First-principles data

Within PET-OMAD-S (machine-learned potential), TiNbCu$_2$Si$_4$ (space group P4mm) is found to have a lowest optical phonon at the zone centre (negative if imaginary) of 135.8 cm⁻¹.